crystal & space group & system & theory & calculated E$_{gap}$ [eV] \\
\hline
zirconium aluminum carbide (Zr$_2$AlC) & R-3m & (11-20) facet, t$_{film}$ = 6.6 Å & DFT-LDA & 0.00 \\
scandium zinc nitride (Sc$_3$ZnN) & R-3c & - & BEEF-vdW & 0.00 \\
Ga$_3$P$_2$As & C2/m & (1 0 0) facet, t$_{film}$ = 11.8 Å & DFT-LDA & 0.63 \\
Ti5RhSb2 & I4/mcm & (101) surface, 11.5 Å film & HSE & 0.00 \\